crystal	system	functional	H local-mode frequency, lower of two normal to the migration path, host frozen [cm⁻¹]	vibrational wavenumber of H in the frozen host (upper of two modes normal to the path) [cm⁻¹]
transition state for diffusion of H into the N-terminated ε-TaN(10-11) surface	9.5 hydrogen atoms per square nanometre adsorbed (8 per cell), the most weakly bound one between its most stable site up to 2.15 Å deep and its most stable site 2.15 to 4.3 Å deep, the others staying on the surface	rev-vdW-DF2	932	2244
transition state for H diffusion into Rh(100)	15.5 hydrogen atoms per square nanometre adsorbed (9 per cell), the most weakly bound one between its most stable site up to 2.15 Å deep and its most stable site 2.15 to 4.3 Å deep, the others staying on the surface	rev-vdW-DF2	1543	1605